With r²SCAN, we obtain for ScTaFe2 (space group P4/mmm, no. 123) a unscreened plasma energy of free electrons of 3.37 eV, a least unscreened plasma energy over polarisations of 2.56 eV, a lowest plasmon of 9.78 eV, a sunlight absorbed by an opaque piece of 46 %, a daylight through a 10 nm film of 21 % and a width of hyperbolic range of 0.00 eV.
With r²SCAN, we obtain for Ca2Pd5Ga4 (space group Fmmm, no. 69) a unscreened plasma energy of free electrons of 3.80 eV, a least unscreened plasma energy over polarisations of 2.86 eV, a lowest plasmon of 11.83 eV, a plasmonic quality −ε1/ε2 at 633 nm of 0.63, a sunlight absorbed by an opaque piece of 38 % and a daylight through a 10 nm film of 38 %.
With r²SCAN, we obtain for La8RhGa2 (space group C2/m, no. 12) a unscreened plasma energy of free electrons of 2.22 eV, a least unscreened plasma energy over polarisations of 2.13 eV, a lowest plasmon of 10.78 eV, a plasmonic quality −ε1/ε2 at 633 nm of 0.25, a sunlight absorbed by an opaque piece of 36 % and a daylight through a 10 nm film of 19 %.
Calculations on LaScZnAl (space group F-43m) with r²SCAN yield a unscreened plasma energy of free electrons of 3.30 eV, a lowest plasmon of 12.73 eV, a plasmonic quality −ε1/ε2 at 633 nm of 0.02, a sunlight absorbed by an opaque piece of 44 %, a daylight through a 10 nm film of 21 % and a mean interband ε2 from 800 to 2500 nm of 27.
Calculations on Sn3P4 (space group C2/m, no. 12) with r²SCAN yield a unscreened plasma energy of free electrons of 4.77 eV, a least unscreened plasma energy over polarisations of 1.99 eV, a lowest plasmon of 16.37 eV, a sunlight absorbed by an opaque piece of 47 %, a daylight through a 10 nm film of 23 % and a width of hyperbolic range of 0.47 eV.
Calculations on Fe3Sn2Ge (space group P6/mmm, no. 191) with r²SCAN yield a unscreened plasma energy of free electrons of 4.54 eV, a least unscreened plasma energy over polarisations of 4.13 eV, a lowest plasmon of 15.74 eV, a plasmonic quality −ε1/ε2 at 633 nm of 0.09, a sunlight absorbed by an opaque piece of 39 % and a daylight through a 10 nm film of 28 %.
Calculations on SrMnBi2 (space group I4/mmm) with r2SCAN+rVV10 yield a unscreened plasma energy of free electrons of 3.87 eV, a least unscreened plasma energy over polarisations of 0.26 eV, a lowest plasmon of 12.45 eV, a sunlight absorbed by an opaque piece of 52 %, a daylight through a 10 nm film of 42 % and a width of hyperbolic range of 1.08 eV.
Calculations on Ca2Pt4SnSi3 (space group P-4m2) with r²SCAN yield a unscreened plasma energy of free electrons of 4.76 eV, a least unscreened plasma energy over polarisations of 2.25 eV, a lowest plasmon of 16.47 eV, a plasmonic quality −ε1/ε2 at 633 nm of 0.64, a sunlight absorbed by an opaque piece of 35 % and a daylight through a 10 nm film of 35 %.